{"formula": "BaSe3Y2", "sg": "P-3m1, No. 164", "xc": "r2SCAN+rVV10", "R at λ = 450 nm [%]": 7, "R at λ = 550 nm [%]": 10, "R at λ = 633 nm [%]": 52, "R at λ = 650 nm [%]": 59}
{"formula": "Cu4Sr3", "sg": "Cmcm, No. 63", "xc": "DFT (r2SCAN)", "R at λ = 450 nm [%]": 55, "R at λ = 550 nm [%]": 63, "R at λ = 633 nm [%]": 65, "R at λ = 650 nm [%]": 65}
{"formula": "Ba2AuBi2", "sg": "C2/m", "xc": "r2SCAN+rVV10", "R at λ = 450 nm [%]": 43, "R at λ = 550 nm [%]": 44, "R at λ = 633 nm [%]": 44, "R at λ = 650 nm [%]": 45}
{"formula": "Ta14WIr", "sg": "Cmmm", "xc": "DFT (r2SCAN)", "R at λ = 450 nm [%]": 51, "R at λ = 550 nm [%]": 52, "R at λ = 633 nm [%]": 55, "R at λ = 650 nm [%]": 56}
{"formula": "RhSi3Y", "sg": "Cmmm, No. 65", "xc": "DFT (r2SCAN)", "R at λ = 450 nm [%]": 42, "R at λ = 550 nm [%]": 42, "R at λ = 633 nm [%]": 43, "R at λ = 650 nm [%]": 44}
{"formula": "CoNiGa2", "sg": "P4/mmm", "xc": "DFT (r2SCAN)", "R at λ = 450 nm [%]": 42, "R at λ = 550 nm [%]": 39, "R at λ = 633 nm [%]": 44, "R at λ = 650 nm [%]": 44}
{"formula": "CuPt4Sb3Y2", "sg": "P-4m2, No. 115", "xc": "DFT (r2SCAN)", "R at λ = 450 nm [%]": 42, "R at λ = 550 nm [%]": 44, "R at λ = 633 nm [%]": 43, "R at λ = 650 nm [%]": 44}
{"formula": "Sr4Cu3In", "sg": "Pmm2", "xc": "DFT (r2SCAN)", "R at λ = 450 nm [%]": 47, "R at λ = 550 nm [%]": 63, "R at λ = 633 nm [%]": 64, "R at λ = 650 nm [%]": 65}
{"formula": "Au3Ba4", "sg": "C2/m, No. 12", "xc": "DFT (r2SCAN)", "R at λ = 450 nm [%]": 49, "R at λ = 550 nm [%]": 67, "R at λ = 633 nm [%]": 66, "R at λ = 650 nm [%]": 66}
{"formula": "B14CoY4", "sg": "P4/mnc, No. 128", "xc": "DFT (r2SCAN)", "R at λ = 450 nm [%]": 36, "R at λ = 550 nm [%]": 44, "R at λ = 633 nm [%]": 44, "R at λ = 650 nm [%]": 45}
{"formula": "Al2Au4Mg3", "sg": "C2/m, No. 12", "xc": "DFT (r2SCAN)", "R at λ = 450 nm [%]": 66, "R at λ = 550 nm [%]": 65, "R at λ = 633 nm [%]": 70, "R at λ = 650 nm [%]": 72}
{"formula": "Al2Au4YZn", "sg": "R-3m, No. 166", "xc": "DFT (r2SCAN)", "R at λ = 450 nm [%]": 56, "R at λ = 550 nm [%]": 61, "R at λ = 633 nm [%]": 66, "R at λ = 650 nm [%]": 69}